Simulation summary

With PBEsol, we obtain for rs-Ga0.75Sc0.25N with 2.08 cation% La (fully relaxed, single Ga35Sc12LaN48 SQS) (remark: the same calculation in r2SCAN+rVV10 missed its lab check) a relative energy (wurtzite phase = 0) of 453.8 meV per formula unit. With PBEsol, we obtain for N at the coincidence boundary between Mo (001) and TiN (001) (solute coverage 1 atom per 0.79 nm², 8:9 coincidence cell, 45° rotation, TiN strained -0.7% and -0.7%) (remark: not checked against measurements; an idealized interface, with no sites tried inside the TiN) an E_seg at the most stable segregation site, relative to an interstitial site in bulk Mo (negative if bound) of -1.87 eV.